Computed values

Pt2TiS2Se4 [P-3m1] was studied in TPSS, where its electronic DOS in a window of about ±0.2 eV centered on the Fermi energy equals 0.299 states/eV per atom.

Within r2SCAN+rVV10, TiMnTe4 [P-3m1] is found to have an electronic DOS in a window of about ±0.2 eV centered on the Fermi energy of 0.491 states/eV per atom, a spin polarization near E_F of 54.44 % and a highest spin magnetic moment among all atomic sites of 3.558 μ_B.

Within vdW-DF, NiFe3Mn4 [Fmmm] is found to have an electronic DOS in a window of about ±0.2 eV centered on the Fermi energy of 1.572 states/eV per atom, a spin polarization near E_F of 26.31 % and a highest spin magnetic moment among all atomic sites of 2.216 μ_B.

Within r2SCAN, SnZnY [P63/mmc] ((0001)-plane biaxial strain: -0.5%) is found to have an electronic DOS in a window of about ±0.2 eV centered on the Fermi energy of 0.441 states/eV per atom and a mean in-plane stress σ_∥ (positive = tensile) of -0.440 GPa.

GaPd6Ba2As [R-3m] ([0001] axis strained by -1.5%, remaining dimensions unchanged) was studied in PBEsol (remark: doubtful: the average over energy may be far from the value at the Fermi level itself, and can even change the other way), where its electronic DOS in a window of about ±0.2 eV centered on the Fermi energy equals 0.310 states/eV per atom.

Nb3Si2 [P4/mbm] was studied in AM05 (remark: doubtful: the average over energy may be far from the value at the Fermi level itself, and can even change the other way), where its electronic DOS in a window of about ±0.2 eV centered on the Fermi energy equals 0.701 states/eV per atom.

Within r2SCAN, Sc2ZrPd [P4/mmm] (+0.5% biaxial strain in the (001) plane) (remark: doubtful: the average over energy may be far from the value at the Fermi level itself, and can even change the other way) is found to have an electronic DOS in a window of about ±0.2 eV centered on the Fermi energy of 1.063 states/eV per atom.

Within vdW-DF-cx, PtTaSi [P-62m] is found to have an electronic DOS in a window of about ±0.2 eV centered on the Fermi energy of 0.574 states/eV per atom.

Within LDA, Pt6IrFe [I4/mmm] ((001)-plane biaxial strain: +2%) is found to have an electronic DOS in a window of about ±0.2 eV centered on the Fermi energy of 0.949 states/eV per atom, a spin polarization near E_F of 11.32 %, a highest spin magnetic moment among all atomic sites of 2.937 μ_B, an E_strained − E_unstrained of 12.84 meV atom⁻¹ and a mean in-plane stress σ_∥ (positive = tensile) of 6.960 GPa.

Within LDA, Pb6SiGeO2 [P4/mmm] (remark: doubtful) is found to have an electronic DOS in a window of about ±0.2 eV centered on the Fermi energy of 0.184 states/eV per atom.

Sn2W5V [P-4m2] was studied in r2SCAN, where its electronic DOS in a window of about ±0.2 eV centered on the Fermi energy equals 0.529 states/eV per atom.

Al3Co2Fe2Si [P4/mmm] (-1% axial strain in the [001] direction) was studied in PBEsol, where its electronic DOS in a window of about ±0.2 eV centered on the Fermi energy equals 0.807 states/eV per atom, its spin polarization near E_F equals -31.37 %, its highest spin magnetic moment among all atomic sites equals 0.431 μ_B, its E_strained − E_unstrained equals 0.804 meV atom⁻¹ and its uniaxial stress (tension positive) equals -2.326 GPa.

Within PBEsol, Nb2LaKO6 [I-42m] is found to have an electronic DOS in a window of about ±0.2 eV centered on the Fermi energy of 0.278 states/eV per atom.

Within r2SCAN, AlMnLa2O6 [R-3] is found to have an electronic DOS in a window of about ±0.2 eV centered on the Fermi energy of 0.304 states/eV per atom, a spin polarization near E_F of 100 % and a highest spin magnetic moment among all atomic sites of 3.511 μ_B.

Re3SSe5 [Cm] was studied in r2SCAN-L, where its electronic DOS in a window of about ±0.2 eV centered on the Fermi energy equals 0.511 states/eV per atom.

Within PBEsol, GaRu3C [Pm-3m] (lattice parameters set to Co3GaC values) is found to have an electronic DOS in a window of about ±0.2 eV centered on the Fermi energy of 0.731 states/eV per atom, a Hill shear modulus of 281.1 GPa, an E_Hill of 744.2 GPa, an elastic stiffness c11 of 1280 GPa, an elastic stiffness c12 of 416.0 GPa and an elastic stiffness c44 of 209.4 GPa.

Ca2HfMoO6 [Fm-3m] was studied in r2SCAN+rVV10 (remark: doubtful: a missing or small moment may come from starting with too little spin, or none), where its electronic DOS in a window of about ±0.2 eV centered on the Fermi energy equals 0.434 states/eV per atom.

Ru2N [I41/amd] was studied in WC, where its electronic DOS in a window of about ±0.2 eV centered on the Fermi energy equals 1.246 states/eV per atom.

Sn2Co3Cr2 [R3m] was studied in r2SCAN (remark: doubtful), where its electronic DOS in a window of about ±0.2 eV centered on the Fermi energy equals 0.978 states/eV per atom, its spin polarization near E_F equals 74.95 % and its highest spin magnetic moment among all atomic sites equals 3.079 μ_B.

Within LDA, Ta8V [I4/mmm] (lattice parameters set to VMo8 values) is found to have an electronic DOS in a window of about ±0.2 eV centered on the Fermi energy of 1.147 states/eV per atom.

AgSe [I4/m] was studied in r2SCAN, where its electronic DOS in a window of about ±0.2 eV centered on the Fermi energy equals 0.334 states/eV per atom.

PbSi3C2Ge2 [P-4m2] (lattice parameters set to SnSi3C2Ge2 values) was studied in PBEsol, where its electronic DOS in a window of about ±0.2 eV centered on the Fermi energy equals 0.180 states/eV per atom.

IrTiGe [P-62m] was studied in HSE06, where its electronic DOS in a window of about ±0.2 eV centered on the Fermi energy equals 0.396 states/eV per atom, its Hill shear modulus equals 99.87 GPa, its E_Hill equals 260.7 GPa, its energy per atom referenced to the Pnma structure equals 0.95 meV atom⁻¹, its isotropic Poisson ratio (VRH) equals 0.305 and its longitudinal sound velocity v_l (polycrystalline) equals 5.571 km s⁻¹.

PbRuSr2O6 [P4/mmm] was studied in PBEsol, where its electronic DOS in a window of about ±0.2 eV centered on the Fermi energy equals 0.333 states/eV per atom and its spin polarization near E_F equals -75.97 %.

Within r2SCAN, hexagonal TaB2 ([0001] axis strained by -1.5%, remaining dimensions unchanged) is found to have an electronic DOS in a window of about ±0.2 eV centered on the Fermi energy of 0.306 states/eV per atom, a Fermi-surface average of v_F of 9.367 10⁵ m/s, an E_strained − E_unstrained of 3.187 meV atom⁻¹ and a uniaxial stress (tension positive) of -7.360 GPa.

In6BaSi2 [P4/mmm] was studied in LDA, where its electronic DOS in a window of about ±0.2 eV centered on the Fermi energy equals 0.455 states/eV per atom.

Hg2PoTe [P4/mmm] was studied in r2SCAN+SOC, where its electronic DOS in a window of about ±0.2 eV centered on the Fermi energy equals 0.561 states/eV per atom and its Fermi-surface average of v_F equals 6.851 10⁵ m/s.

NiMn4C2As [P-6m2] (+1.6% biaxial (11-20) strain at constant perpendicular cell length) was studied in mBEEF, where its electronic DOS in a window of about ±0.2 eV centered on the Fermi energy equals 0.576 states/eV per atom, its spin polarization near E_F equals -41.82 % and its highest spin magnetic moment among all atomic sites equals 2.718 μ_B.

Within PBEsol, Al4GaIr5 [P4/mmm] (lattice parameters set to Co5GaAl4 values) is found to have an electronic DOS in a window of about ±0.2 eV centered on the Fermi energy of 0.208 states/eV per atom, a Hill shear modulus of 205.4 GPa, an E_Hill of 544.1 GPa, an elastic stiffness c11 of 722.3 GPa, an elastic stiffness c12 of 409.4 GPa and an elastic stiffness c13 of 410.8 GPa.

BiIrTi6 [Pm-3] (P = 6 GPa) was studied in MGGAC, where its electronic DOS in a window of about ±0.2 eV centered on the Fermi energy equals 0.933 states/eV per atom.

TaScP2 [P4/mmm] (lattice parameters set to ScZrP2 values) was studied in HSE06, where its electronic DOS in a window of about ±0.2 eV centered on the Fermi energy equals 0.409 states/eV per atom and its Fermi-surface average of v_F equals 8.418 10⁵ m/s.

Within optB86b-vdW, BaAg2Ga [R-3m] is found to have an electronic DOS in a window of about ±0.2 eV centered on the Fermi energy of 0.603 states/eV per atom and a Fermi-surface average of v_F of 5.285 10⁵ m/s.